Simulation summary

| compound | case | method | remark | d(O–O) [Å] | harmonic wavenumber of the highest localised defect vibration (host immobilised) [1/cm] | ⟨q_Bader⟩ of those O atoms [e] |
|---|---|---|---|---|---|---|
| amorphous InGaZnO4 containing one interstitial O2 molecule | charge -2, as a peroxide ion, with O bonded to In at 2.18 Å, and O bonded to Zn at 2.00 Å, Zn at 2.05 Å, Ga at 2.17 Å | r²SCAN | a learned potential made the glass | 1.509 | 825 | -0.73 |